When Zr substituting for Nb (7-fold site) in Nb2B3 (Cmcm) (12.5% Zr) is calculated with optB88-vdW, the mean density of states in a window of roughly ±0.4 eV centred on E_F is 0.289 states/eV per atom.